When a Nb-for-Ta substitution in MoS₂TaTe₂ (No. 187) (1/4 substitution) is calculated with DFT (PBE), the N(E) within ~0.4 eV of EF is 0.536 states/eV per atom. We ran DFT (PBEsol) on N₃TiVZr (No. 164) and found that its N(E) within ~0.4 eV of EF is 0.542 states/eV per atom. When C₂CrTi (No. 166) is calculated with DFT-LDA, the N(E) within ~0.4 eV of EF is 0.558 states/eV per atom. We ran DFT (PBEsol) on CN₃Zr₄ (No. 221) (remark: doubtful) and found that its N(E) within ~0.4 eV of EF is 0.296 states/eV per atom. We ran DFT (PBE) on Al₉BaFe₂ (No. 191) (remark: doubtful) and found that its N(E) within ~0.4 eV of EF is 0.527 states/eV per atom. When Ir₂MoSi₂Zr (No. 31) is calculated with r2SCAN meta-GGA, the N(E) within ~0.4 eV of EF is 0.507 states/eV per atom. We ran DFT-LDA on an Al-for-Co substitution (next to 10 Co and 2 Ru) in Co₆Ru (No. 12) (Al doping level: 16.7%) and found that its N(E) within ~0.4 eV of EF is 1.450 states/eV per atom, its spin polarisation near the Fermi level is -9.58 %, its M_tot per cell is 4.429 μB and its highest spin magnetic moment among all atomic sites is 1.217 μB. We ran DFT (PBE) on P substituting for N (next to 4 Hf and 2 Zr) in HfZrN2 (P-1) (1 in 16) and found that its N(E) within ~0.4 eV of EF is 0.329 states/eV per atom. When a Si-for-Al substitution in Al₂LiRh (No. 225) (1/16 substitution) is calculated with r2SCAN meta-GGA, the N(E) within ~0.4 eV of EF is 0.342 states/eV per atom. We ran rev-vdW-DF2 on neutral C at an interstitial site in ordered Hf₀.₅Ti₀.₅GeSi (No. 22) (36-atom supercell) and found that its N(E) within ~0.4 eV of EF is 0.353 states/eV per atom. When a Mg-for-Li substitution in Hg₃Li (No. 194) (biaxial ε∥ = +1.2% on (0001), 16.7% Mg) is calculated with DFT (PBEsol), the N(E) within ~0.4 eV of EF is 0.283 states/eV per atom. When a Cd-for-Zn substitution in Al₃C₃Zn (No. 160) (Cd doping level: 25%) is calculated with DFT (PBE) (remark: doubtful), the N(E) within ~0.4 eV of EF is 0.394 states/eV per atom. We ran DFT (PBE) on CGe₂Si₃ (No. 8) and found that its N(E) within ~0.4 eV of EF is 0.137 states/eV per atom. We ran DFT (PBE) on Hf2VC3 (C2/m) and found that its N(E) within ~0.4 eV of EF is 0.378 states/eV per atom. When MoNbW (No. 156) is calculated with vdW-DF, the N(E) within ~0.4 eV of EF is 0.524 states/eV per atom. When a neutral Ru vacancy in Al₂CoRu (No. 225) (32-atom supercell) is calculated with DFT (PBEsol) (remark: doubtful), the N(E) within ~0.4 eV of EF is 0.533 states/eV per atom. We ran DFT (PBEsol) on a P-for-S substitution in a sheet of S₂Ta (1/24 substitution) (remark: doubtful) and found that its N(E) within ~0.4 eV of EF is 0.599 states/eV per atom. When TiCuAl2 (P4/mmm) is calculated with DFT (PBEsol), the N(E) within ~0.4 eV of EF is 0.480 states/eV per atom. We ran DFT (PBE) on Ge₄PbSiTa₂ (No. 111) and found that its N(E) within ~0.4 eV of EF is 0.592 states/eV per atom and its frequency of the highest optical mode at Γ in the computed cell is 340.6 cm-1. When neutral antisite Ni on the Si sublattice in B20 NiSi (No. 198) (32-atom supercell) is calculated with DFT (PBEsol), the N(E) within ~0.4 eV of EF is 0.338 states/eV per atom. We ran optB88-vdW on CuNiSi (No. 216) and found that its N(E) within ~0.4 eV of EF is 0.466 states/eV per atom. We ran GFN1-xTB (tight binding) on As substituting for Se (next to 3 Nb) in NbMoSe4 (P-6m2) (1 in 16) and found that its N(E) within ~0.4 eV of EF is 0.643 states/eV per atom. We ran r2SCAN meta-GGA on a neutral Ge vacancy (site 3 of 5) in SnGe7 (Amm2) (32-atom cell) and found that its N(E) within ~0.4 eV of EF is 0.144 states/eV per atom. We ran DFT (PBEsol) on a neutral Mn-on-Na antisite in NaMnP (P4/nmm) (24-atom cell) and found that its N(E) within ~0.4 eV of EF is 0.560 states/eV per atom, its spin polarisation near the Fermi level is -21.81 %, its M_tot per cell is 14.91 μB and its highest spin magnetic moment among all atomic sites is 2.949 μB. When N substituting for C in Pb2CGe (R3m) (25% N) is calculated with r2SCAN meta-GGA, the N(E) within ~0.4 eV of EF is 0.290 states/eV per atom. We ran r2SCAN meta-GGA on a Ge-for-Sn substitution in A15 SnZr₃ (Ge doping level: 12.5%) and found that its N(E) within ~0.4 eV of EF is 1.208 states/eV per atom. When FeHfSb₂Sc₅ (No. 38) is calculated with SCAN, the N(E) within ~0.4 eV of EF is 0.912 states/eV per atom and the ΔH_mix relative to Sc₆FeSb₂ (P6̄2m) and Hf₆FeSb₂ (P6̄2m) is 37.71 meV per atom. When a Cl-for-Se substitution (next to 3 W) in NbSe₄W (No. 187) (Cl doping level: 6.25%) is calculated with GFN1-xTB (tight binding), the N(E) within ~0.4 eV of EF is 0.448 states/eV per atom. We ran DFT (PBE) on FeMnNi₆ (No. 123) and found that its N(E) within ~0.4 eV of EF is 0.830 states/eV per atom, its spin polarisation near the Fermi level is -29.06 % and its highest spin magnetic moment among all atomic sites is 3.365 μB. When neutral antisite Sb on the Ga sublattice (7-fold site) in AuGa₈Sb (No. 5) (30-atom supercell) is calculated with r2SCAN meta-GGA, the N(E) within ~0.4 eV of EF is 0.366 states/eV per atom. We ran DFT (PBE) on a neutral Au-on-Sb antisite in AuSb2 (Pa-3) (24-atom cell) and found that its N(E) within ~0.4 eV of EF is 0.456 states/eV per atom. We ran DFT-LDA on Ag substituting for Ni (site 1 of 4) in Ti4Ni4GeSi3 (Pm) (12.5% Ag) (remark: doubtful: the average over energy may be far from the value at the Fermi level itself, and can even change the other way) and found that its N(E) within ~0.4 eV of EF is 0.516 states/eV per atom.